Calculated properties

At the DFT-r2SCAN level, an In atom (bonded to 5 O; to 6 O without the defect; 2.81 Å from the defect) at interstitial H (charge -1; as H on metal; nearest metals In at 1.9 Å, In at 1.9 Å, In at 2.8 Å, Ga at 3.0 Å and Ga at 3.1 Å) in amorphous 2:3:1 indium-gallium-zinc oxide (remark: not checked against measurements; a learned potential made the glass; usually not the lowest form at this charge; includes a lasting rearrangement of the glass; without the cell's charged background, about 0.2 eV higher per unit of positive charge; with the core hole its sign may differ) shows an initial-state In 1s binding energy relative to the average for indium in the defect-free film of -0.19 eV and a ΔE_B(In 1s, initial state) with respect to the same site in the defect-free cell of 0.23 eV.
At the DFT-r2SCAN level, an In atom (bonded to 5 O; to 6 O without the defect; 2.06 Å from the defect) at an O vacancy (charge +2; the missing O was bonded to 1 In and 2 Ga; nearest metals Ga at 1.8 Å, In at 2.1 Å, Ga at 2.6 Å, Ga at 3.2 Å and In at 3.3 Å) in a-In-Ga-O (cation ratio In:Ga = 1:2) (remark: not checked against measurements; a learned potential made the glass; includes a lasting rearrangement of the glass; without the cell's charged background, about 0.2 eV higher per unit of positive charge; with the core hole its sign may differ) shows an initial-state In 1s binding energy relative to the average for indium in the defect-free film of 0.61 eV and a ΔE_B(In 1s, initial state) with respect to the same site in the defect-free cell of 0.42 eV.
At the DFT-r2SCAN level, an In atom (bonded to 5 O; 3.96 Å from the defect) at an O vacancy with one H 2.4 Å away (charge -1; as H on metal; the missing O was bonded to 2 In and 2 Zn; the metals nearest to the vacant site are In at 1.8 Å, Zn at 2.2 Å, In at 2.4 Å, Zn at 2.4 Å and Zn at 3.5 Å) in a-In-Zn-O (cation ratio In:Zn = 1:2) (remark: not checked against measurements; a learned potential made the glass; it may ionize in a larger cell; metals trap two of the electrons, and in HSE06 such forms are almost never as stable as charge +1; without the cell's charged background, about 0.2 eV higher per unit of positive charge; with the core hole its sign may differ) shows an initial-state In 1s binding energy relative to the average for indium in the defect-free film of -0.22 eV and a ΔE_B(In 1s, initial state) with respect to the same site in the defect-free cell of 0.00 eV.
At the DFT-r2SCAN level, an In atom (bonded to 5 O; to 6 O without the defect; 2.52 Å from the defect) at an O vacancy (charge +2; the missing O was bonded to 4 In; nearest metals In at 2.5 Å, In at 2.5 Å, In at 2.5 Å, In at 2.7 Å and In at 3.5 Å) in In₂O₃ with an amorphous structure (remark: not checked against measurements; a learned potential made the glass; without the cell's charged background, about 0.2 eV higher per unit of positive charge; with the core hole its sign may differ) shows an initial-state In 1s binding energy relative to the average for indium in the defect-free film of 0.10 eV and a ΔE_B(In 1s, initial state) with respect to the same site in the defect-free cell of 0.34 eV.
At the DFT-r2SCAN level, an In atom (with a share of the trapped electrons; neighbours O at 2.10, 2.19 and 2.26 Å; nearest metal In at 3.26 Å; 1.86 Å from the defect) at an O vacancy (charge 0; the missing O was bonded to 4 In; nearest metals In at 1.9 Å, In at 2.3 Å, In at 2.5 Å, In at 2.7 Å and Zn at 3.1 Å) in amorphous In-Zn oxide (In:Zn = 5:1) (remark: not checked against measurements; a learned potential made the glass; it may ionize in a larger cell; with the core hole its sign may differ) shows an initial-state In 1s binding energy relative to the average for indium in the defect-free film of 0.35 eV and a ΔE_B(In 1s, initial state) with respect to the same site in the defect-free cell of 0.00 eV.
At the DFT-r2SCAN level, an In atom (bonded to 5 O; 3.84 Å from the defect) at an O vacancy holding one H (charge -1; as H on metal; the missing O was bonded to 3 In; nearest metals In at 1.8 Å, In at 2.0 Å, In at 3.0 Å, In at 3.5 Å and Zn at 3.5 Å) in amorphous In-Zn oxide (In:Zn = 2:1) (remark: not checked against measurements; a learned potential made the glass; it may ionize in a larger cell; metals trap two of the electrons, and in HSE06 such forms are almost never as stable as charge +1; includes a lasting rearrangement of the glass; without the cell's charged background, about 0.2 eV higher per unit of positive charge; with the core hole its sign may differ) shows an initial-state In 1s binding energy relative to the average for indium in the defect-free film of 0.35 eV and a ΔE_B(In 1s, initial state) with respect to the same site in the defect-free cell of 0.07 eV.
At the DFT-r2SCAN level, an In atom (bonded to 5 O; to 6 O without the defect; 3.01 Å from the defect) at an O vacancy with one H 3.9 Å away (charge +1; as H on metal; the missing O was bonded to 1 In and 3 Zn; the metals nearest to the vacant site are Zn at 2.0 Å, Zn at 2.1 Å, Zn at 2.4 Å, In at 2.5 Å and In at 3.0 Å) in amorphous In-Ga-Zn oxide (In:Ga:Zn = 3:1:1) (remark: not checked against measurements; a learned potential made the glass; without the cell's charged background, about 0.2 eV higher per unit of positive charge; with the core hole its sign may differ) shows an initial-state In 1s binding energy relative to the average for indium in the defect-free film of 0.20 eV and a ΔE_B(In 1s, initial state) with respect to the same site in the defect-free cell of -0.10 eV.
According to DFT-r2SCAN, an In atom (bonded to 6 O; 2.66 Å from the defect) at an O vacancy with two H 2.2 and 4.7 Å away (charge +2; as one H on metal and a hydroxyl; the missing O was bonded to 2 In, 1 Ga and 1 Zn; the metals nearest to the vacant site are Zn at 2.0 Å, Ga at 2.1 Å, In at 2.5 Å, In at 2.9 Å and Ga at 3.2 Å) in amorphous 1:2:1 indium-gallium-zinc oxide (remark: not checked against measurements; a learned potential made the glass; without the cell's charged background, about 0.2 eV higher per unit of positive charge; with the core hole its sign may differ) has an initial-state In 1s binding energy relative to the average for indium in the defect-free film of -0.23 eV and a ΔE_B(In 1s, initial state) with respect to the same site in the defect-free cell of 0.72 eV.
At the DFT-r2SCAN level, an In atom (bonded to 4 O and 1 H; to 5 O without the defect; 1.91 Å from the defect) at an O vacancy holding one H (charge -1; as H on metal; the missing O was bonded to 1 In and 3 Ga; nearest metals In at 1.5 Å, Ga at 1.7 Å, Ga at 2.1 Å, Ga at 2.7 Å and Ga at 3.0 Å) in amorphous In-Ga oxide (In:Ga = 1:1) (remark: not checked against measurements; a learned potential made the glass; metals trap two of the electrons, and in HSE06 such forms are almost never as stable as charge +1; includes a lasting rearrangement of the glass; without the cell's charged background, about 0.2 eV higher per unit of positive charge; with the core hole its sign may differ) shows an initial-state In 1s binding energy relative to the average for indium in the defect-free film of 0.23 eV and a ΔE_B(In 1s, initial state) with respect to the same site in the defect-free cell of -0.11 eV.
According to DFT-r2SCAN, an In atom (bonded to 6 O; 3.87 Å from the defect) at an O vacancy holding one H (charge -1; as H on metal; the missing O was bonded to 4 In; nearest metals In at 1.9 Å, In at 1.9 Å, In at 2.2 Å, In at 2.7 Å and In at 3.9 Å) in amorphous In-Ga-Zn oxide (In:Ga:Zn = 4:1:1) (remark: not checked against measurements; a learned potential made the glass; it may ionize in a larger cell; metals trap two of the electrons, and in HSE06 such forms are almost never as stable as charge +1; without the cell's charged background, about 0.2 eV higher per unit of positive charge; with the core hole its sign may differ) has an initial-state In 1s binding energy relative to the average for indium in the defect-free film of -0.29 eV and a ΔE_B(In 1s, initial state) with respect to the same site in the defect-free cell of -0.02 eV.
According to DFT-r2SCAN, an In atom (neighbours O at 2.06, 2.11, 2.15, 2.37 and 2.57 Å; H at 1.85 Å; nearest metal Ga at 3.28 Å; 1.85 Å from the defect) at interstitial H (charge -1; as H on metal; nearest metals In at 1.9 Å, In at 1.9 Å, Ga at 2.6 Å, In at 3.2 Å and Ga at 3.3 Å) in amorphous In-Ga oxide (In:Ga = 2:1) (remark: not checked against measurements; a learned potential made the glass; usually not the lowest form at this charge; includes a lasting rearrangement of the glass; without the cell's charged background, about 0.2 eV higher per unit of positive charge; with the core hole its sign may differ) has an initial-state In 1s binding energy relative to the average for indium in the defect-free film of -0.08 eV and a ΔE_B(In 1s, initial state) with respect to the same site in the defect-free cell of -0.12 eV.
According to DFT-r2SCAN, an In atom (bonded to 5 O; 3.96 Å from the defect) at an O vacancy (charge 0; the missing O was bonded to 1 Ga and 3 Zn; nearest metals Zn at 1.2 Å, Ga at 1.9 Å, Zn at 2.3 Å, Zn at 2.6 Å and Zn at 3.6 Å) in amorphous 2:1:2 indium-gallium-zinc oxide (remark: not checked against measurements; a learned potential made the glass; with the core hole its sign may differ) has an initial-state In 1s binding energy relative to the average for indium in the defect-free film of 0.27 eV and a ΔE_B(In 1s, initial state) with respect to the same site in the defect-free cell of 0.17 eV.
At the DFT-r2SCAN level, an In atom (neighbours O at 2.07, 2.12 and 2.17 Å; H at 1.73 Å; nearest metal Zn at 3.23 Å; 1.73 Å from the defect) at an O vacancy holding one H (charge -1; as H on metal; the missing O was bonded to 3 In and 1 Zn; nearest metals Zn at 1.8 Å, In at 1.9 Å, Zn at 2.0 Å, In at 2.8 Å and In at 3.7 Å) in amorphous In-Zn oxide (In:Zn = 1:3) (remark: not checked against measurements; a learned potential made the glass; it may ionize in a larger cell; metals trap two of the electrons, and in HSE06 such forms are almost never as stable as charge +1; includes a lasting rearrangement of the glass; without the cell's charged background, about 0.2 eV higher per unit of positive charge; with the core hole its sign may differ) shows an initial-state In 1s binding energy relative to the average for indium in the defect-free film of -0.17 eV and a ΔE_B(In 1s, initial state) with respect to the same site in the defect-free cell of -0.15 eV.
According to DFT-r2SCAN, an In atom (bonded to 6 O; to 7 O without the defect; 2.25 Å from the defect) at an O vacancy (charge 0; the missing O was bonded to 3 In and 1 Zn; nearest metals In at 1.8 Å, Zn at 2.1 Å, In at 2.3 Å, In at 2.3 Å and Ga at 3.3 Å) in amorphous 2:1:1 indium-gallium-zinc oxide (remark: not checked against measurements; a learned potential made the glass; with the core hole its sign may differ) has an initial-state In 1s binding energy relative to the average for indium in the defect-free film of 0.05 eV and a ΔE_B(In 1s, initial state) with respect to the same site in the defect-free cell of 0.42 eV.
According to DFT-r2SCAN, an In atom (with a share of the trapped electrons; neighbours O at 2.15, 2.17 and 2.41 Å; nearest metal Zn at 2.99 Å; 1.99 Å from the defect) at an O vacancy holding one H (charge -1; as H on metal; the missing O was bonded to 1 In and 3 Zn; nearest metals Zn at 1.7 Å, Zn at 1.9 Å, In at 2.0 Å, Zn at 2.1 Å and Zn at 3.3 Å) in amorphous 3:1:2 indium-gallium-zinc oxide (remark: not checked against measurements; a learned potential made the glass; it may ionize in a larger cell; metals trap two of the electrons, and in HSE06 such forms are almost never as stable as charge +1; without the cell's charged background, about 0.2 eV higher per unit of positive charge; with the core hole its sign may differ) has an initial-state In 1s binding energy relative to the average for indium in the defect-free film of 0.23 eV and a ΔE_B(In 1s, initial state) with respect to the same site in the defect-free cell of 0.23 eV.
At the DFT-r2SCAN level, an In atom (bonded to 6 O; 3.69 Å from the defect) at an O vacancy with one H 3.7 Å away (charge -1; as H on metal; the missing O was bonded to 1 In, 1 Ga and 2 Zn; the metals nearest to the vacant site are Zn at 1.6 Å, In at 2.0 Å, In at 2.2 Å, Zn at 2.3 Å and Ga at 3.0 Å) in amorphous 4:2:3 indium-gallium-zinc oxide (remark: not checked against measurements; a learned potential made the glass; it may ionize in a larger cell; metals trap two of the electrons, and in HSE06 such forms are almost never as stable as charge +1; without the cell's charged background, about 0.2 eV higher per unit of positive charge; with the core hole its sign may differ) shows an initial-state In 1s binding energy relative to the average for indium in the defect-free film of -0.18 eV and a ΔE_B(In 1s, initial state) with respect to the same site in the defect-free cell of 0.06 eV.
According to DFT-r2SCAN, an In atom (bonded to 5 O; 3.13 Å from the defect) at an O vacancy (charge 0; the missing O was bonded to 2 In and 2 Zn; nearest metals Zn at 1.4 Å, In at 1.8 Å, Zn at 2.3 Å, In at 3.1 Å and Zn at 3.2 Å) in amorphous In-Ga-Zn oxide (In:Ga:Zn = 1:3:2) (remark: not checked against measurements; a learned potential made the glass; with the core hole its sign may differ) has an initial-state In 1s binding energy relative to the average for indium in the defect-free film of 0.70 eV and a ΔE_B(In 1s, initial state) with respect to the same site in the defect-free cell of 0.34 eV.
According to DFT-r2SCAN, an In atom (bonded to 5 O; 3.69 Å from the defect) at interstitial H (charge +1; as a hydroxyl; nearest metals In at 2.7 Å, Zn at 2.9 Å, In at 3.0 Å, Zn at 3.0 Å and In at 3.0 Å) in amorphous 2:2:1 indium-gallium-zinc oxide (remark: not checked against measurements; a learned potential made the glass; includes a lasting rearrangement of the glass; without the cell's charged background, about 0.2 eV higher per unit of positive charge; with the core hole its sign may differ) has an initial-state In 1s binding energy relative to the average for indium in the defect-free film of -0.07 eV and a ΔE_B(In 1s, initial state) with respect to the same site in the defect-free cell of -0.16 eV.
According to DFT-r2SCAN, an In atom (bonded to 5 O; 3.20 Å from the defect) at an O vacancy with one H 2.5 Å away (charge -1; as H on metal; the missing O was bonded to 2 In and 1 Ga; the metals nearest to the vacant site are In at 1.4 Å, Ga at 1.6 Å, In at 2.2 Å, In at 3.2 Å and In at 3.5 Å) in amorphous 10:1:1 indium-gallium-zinc oxide (remark: not checked against measurements; a learned potential made the glass; metals trap two of the electrons, and in HSE06 such forms are almost never as stable as charge +1; without the cell's charged background, about 0.2 eV higher per unit of positive charge; with the core hole its sign may differ) has an initial-state In 1s binding energy relative to the average for indium in the defect-free film of 0.18 eV and a ΔE_B(In 1s, initial state) with respect to the same site in the defect-free cell of -0.06 eV.
According to DFT-r2SCAN, an In atom (bonded to 5 O; 3.09 Å from the defect) at interstitial H (charge -1; as H on metal; nearest metals Ga at 1.6 Å, Zn at 1.8 Å, Ga at 2.8 Å, Ga at 2.9 Å and In at 3.1 Å) in amorphous 1:4:1 indium-gallium-zinc oxide (remark: not checked against measurements; a learned potential made the glass; usually not the lowest form at this charge; includes a lasting rearrangement of the glass; without the cell's charged background, about 0.2 eV higher per unit of positive charge; with the core hole its sign may differ) has an initial-state In 1s binding energy relative to the average for indium in the defect-free film of -0.15 eV and a ΔE_B(In 1s, initial state) with respect to the same site in the defect-free cell of -0.15 eV.
At the DFT-r2SCAN level, an In atom (bonded to 5 O and 1 H; to 5 O without the defect; 1.85 Å from the defect) at interstitial H (charge -1; as H on metal; nearest metals Zn at 1.6 Å, In at 1.9 Å, In at 3.1 Å, In at 3.3 Å and Zn at 3.5 Å) in amorphous 2:1:3 indium-gallium-zinc oxide (remark: not checked against measurements; a learned potential made the glass; usually not the lowest form at this charge; without the cell's charged background, about 0.2 eV higher per unit of positive charge; with the core hole its sign may differ) shows an initial-state In 1s binding energy relative to the average for indium in the defect-free film of -0.16 eV and a ΔE_B(In 1s, initial state) with respect to the same site in the defect-free cell of 0.02 eV.
At the DFT-r2SCAN level, an In atom (bonded to 4 O; to 5 O without the defect; 3.27 Å from the defect) at an O vacancy holding one H (charge +1; as H on metal; the missing O was bonded to 3 In; nearest metals In at 2.1 Å, In at 2.3 Å, In at 2.5 Å, Zn at 3.4 Å and In at 3.5 Å) in amorphous In-Ga-Zn oxide (In:Ga:Zn = 5:1:6) (remark: not checked against measurements; a learned potential made the glass; without the cell's charged background, about 0.2 eV higher per unit of positive charge; with the core hole its sign may differ) shows an initial-state In 1s binding energy relative to the average for indium in the defect-free film of 0.39 eV and a ΔE_B(In 1s, initial state) with respect to the same site in the defect-free cell of 0.01 eV.
At the DFT-r2SCAN level, an In atom (bonded to 6 O; 3.81 Å from the defect) at an O vacancy with one H 4.6 Å away (charge -1; as H on metal; the missing O was bonded to 3 In and 1 Zn; the metals nearest to the vacant site are In at 1.7 Å, In at 2.3 Å, In at 2.5 Å, In at 2.5 Å and Zn at 3.5 Å) in amorphous In-Zn oxide (In:Zn = 1:1) (remark: not checked against measurements; a learned potential made the glass; it may ionize in a larger cell; metals trap two of the electrons, and in HSE06 such forms are almost never as stable as charge +1; without the cell's charged background, about 0.2 eV higher per unit of positive charge; with the core hole its sign may differ) shows an initial-state In 1s binding energy relative to the average for indium in the defect-free film of -0.03 eV and a ΔE_B(In 1s, initial state) with respect to the same site in the defect-free cell of 0.02 eV.
At the DFT-r2SCAN level, an In atom (bonded to 5 O and 1 H; to 6 O without the defect; 1.94 Å from the defect) at an O vacancy holding one H (charge +1; as H on metal; the missing O was bonded to 2 In and 2 Zn; nearest metals Zn at 1.9 Å, In at 2.0 Å, Zn at 2.3 Å, In at 2.4 Å and Ga at 3.4 Å) in a-InGaZnO₄ (cooling rate 3 K/ps) (remark: not checked against measurements; a learned potential made the glass; without the cell's charged background, about 0.2 eV higher per unit of positive charge; with the core hole its sign may differ) shows an initial-state In 1s binding energy relative to the average for indium in the defect-free film of 0.72 eV and a ΔE_B(In 1s, initial state) with respect to the same site in the defect-free cell of 0.39 eV.